Computed values

crystal; symmetry; system; method; remark; formation energy from the elements [eV per atom]
W₂Se₃S; Cm; 2D sheet, layer number N = 1; PBE+D3(BJ); -; -0.6
Be₂Br₃Cl; Cm; -; LDA; doubtful: it includes the strain energy of another functional's geometry; -1.4
Ag2Mg4Ga2Se7S; Pm; -; PET-MAD-S 1.6 (machine-learned potential); -; -1.0
titanium orthosilicate; Cmmm; -; PBE; -; -2.8
Y₃ScCu₄; Im-3m; -; r²SCAN; -; -0.2
Sb₄Se₃SI₄; Pm; -; PET-MAD-S 1.6+D3(BJ) (machine-learned potential); -; -0.5
SnPtSSe3; Pm; -; r²SCAN; doubtful: it includes the strain energy of another functional's geometry; -0.4
In₂Al₅AsP₆; Cm; -; r²SCAN; -; -0.6
Ta₆CN₂; P312; -; r²SCAN; -; -0.9
TiTaSi₂; R-3m; -; optB86b-vdW; doubtful: it includes the strain energy of another functional's geometry; -0.3
SnPtS₄; P2/m; -; r2SCAN+rVV10; doubtful: it includes the strain energy of another functional's geometry; -0.6
Si₂Ge₃C₃; R3m; -; revPBE; -; 0.5